Calculated properties

| compound | space group | system | method | calculated Eg^dir [eV] | energy relative to the unstrained structure [meV per atom] | average in-plane stress (tensile positive) [GPa] |
|---|---|---|---|---|---|---|
| CdPb2S3 | I4/mmm, No. 139 | (110)-plane biaxial strain: +1.5%, cell clamped out of plane | HSE06 hybrid DFT | 1.622 | 3.541 | 1.414 |